OFR2 run on orthorhombic Rh₃Zr₂Hf (Immm, orthorhombic) finished: average DOS within approximately ±0.2 eV of the Fermi level = 0.459 states/eV per atom
HSE06 run on hexagonal AlTa₂HfC₂ (P6₃/mmc, hexagonal) finished: average DOS within approximately ±0.4 eV of the Fermi level = 0.236 states/eV per atom
r2SCAN run on tetragonal Pt₂YMg (P4/mmm, tetragonal), (110) slab, film 7.3 angstroms in thickness finished: specific surface energy = 1.11 J/m^2
r2SCAN0 run on orthorhombic silicon ditelluride (Ibam, orthorhombic) finished: calculated energy gap = 1.60 eV
r2SCAN run on Ta2RuSi2 (C2/m) finished: minimum atomic pair distance r_min = 2.284 Å
PET-OMat-S (machine-learned potential) run on Fe3InPb2 (Cmmm) finished: bulk modulus B = 72 GPa
PET-OMAD-S (machine-learned potential) run on orthorhombic Al₂PtBa (Cmcm, orthorhombic) finished: formation energy from the elements = -0.76 eV atom⁻¹
r2SCAN run on tetragonal PdRh₃Y₄ (P4/mmm, tetragonal), neutral Pd_Rh center (site 2 of 3), 32-atom supercell finished: mean outward displacement of first-shell atoms from the defect site = 0.029 Å, displacement d_max of the most displaced host atom = 0.029 Å